Calculated properties

According to r2SCAN, Hf5ZnBi3 (space group P63/mcm) has a mean net atomic charge of Hf from Bader analysis of 1.07 e, a mean net atomic charge of Zn from Bader analysis of -1.23 e and a mean net atomic charge of Bi from Bader analysis of -1.38 e. At the r2SCAN level, tetragonal Ca1 Hf1 Rh4 Si4 (space group P4/mmm, tetragonal) shows a mean net atomic charge of Ca from Bader analysis of 1.40 e, a mean net atomic charge of Hf from Bader analysis of 1.79 e, a mean net atomic charge of Rh from Bader analysis of -1.12 e and a mean net atomic charge of Si from Bader analysis of 0.32 e. According to r²SCAN+rVV10, NiCo2Te6 (space group P-31m) has a mean net atomic charge of Ni from Bader analysis of 0.05 e, a mean net atomic charge of Co from Bader analysis of 0.09 e and a mean net atomic charge of Te from Bader analysis of -0.04 e. According to r2SCAN, tetragonal Ca1 Ge2 P2 (space group P4<sub>2</sub>mc, tetragonal) has a mean net atomic charge of Ca from Bader analysis of 1.51 e, a mean net atomic charge of Ge from Bader analysis of 0.33 e and a mean net atomic charge of P from Bader analysis of -1.09 e. At the r2SCAN level, trigonal B2 Bi1 H1 O5 (space group P3<sub>1</sub>, trigonal) shows a mean net atomic charge of Bi from Bader analysis of 2.07 e, a mean net atomic charge of H from Bader analysis of 0.59 e, a mean net atomic charge of B from Bader analysis of 2.44 e and a mean net atomic charge of O from Bader analysis of -1.51 e. According to r2SCAN, SrCaAg2P2 (space group P-3m1) has a mean net atomic charge of Sr from Bader analysis of 1.45 e, a mean net atomic charge of Ca from Bader analysis of 1.46 e, a mean net atomic charge of Ag from Bader analysis of -0.21 e and a mean net atomic charge of P from Bader analysis of -1.24 e. According to r2SCAN, CaScPd6 (space group P4/mmm) has a mean net atomic charge of Ca from Bader analysis of 1.33 e, a mean net atomic charge of Sc from Bader analysis of 1.67 e and a mean net atomic charge of Pd from Bader analysis of -0.50 e. According to r²SCAN+rVV10, monoclinic copper hypophosphite (space group P2<sub>1</sub>/c, monoclinic) has a mean net atomic charge of Cu from Bader analysis of 1.31 e, a mean net atomic charge of H from Bader analysis of -0.56 e, a mean net atomic charge of P from Bader analysis of 3.42 e and a mean net atomic charge of O from Bader analysis of -1.47 e. At the r²SCAN+rVV10 level, triclinic C<sub>8</sub>H<sub>18</sub>Cl<sub>2</sub>N<sub>2</sub>O<sub>2</sub>Zn (space group P-1, triclinic) shows a mean net atomic charge of N from Bader analysis of -1.13 e, a mean net atomic charge of H from Bader analysis of 0.09 e, a mean net atomic charge of Zn from Bader analysis of 1.16 e, a mean net atomic charge of C from Bader analysis of 0.39 e, a mean net atomic charge of O from Bader analysis of -1.12 e and a mean net atomic charge of Cl from Bader analysis of -0.70 e. According to r²SCAN+rVV10, SrZr4Te8 (space group C2/m) has a mean net atomic charge of Sr from Bader analysis of 1.48 e, a mean net atomic charge of Zr from Bader analysis of 1.72 e and a mean net atomic charge of Te from Bader analysis of -1.04 e. At the r2SCAN level, hexagonal Au1 C2 Nb4 Zn1 (space group P-6m2, hexagonal) shows a mean net atomic charge of Nb from Bader analysis of 1.37 e, a mean net atomic charge of Au from Bader analysis of -1.04 e, a mean net atomic charge of Zn from Bader analysis of -0.63 e and a mean net atomic charge of C from Bader analysis of -1.91 e. According to r2SCAN, SrPdP (space group P63/mmc) has a mean net atomic charge of Sr from Bader analysis of 1.44 e, a mean net atomic charge of Pd from Bader analysis of -0.54 e and a mean net atomic charge of P from Bader analysis of -0.90 e.